wurtzite AlN doped with 25% Sc on the cation sites, σ = 0, single SQS configuration, Al₃₆Sc₁₂N₄₈ by DFT-LDA → ε⊥(0) relative to c at fixed strain 9.39, ε∥(0) for E ∥ c at fixed strain 12.58